DFT-PBE run on ordered Zr0.5Ti0.5SnSe4 (P2/m, monoclinic) finished: DOS within ~0.4 eV of E_F = 0.315 states/eV per atom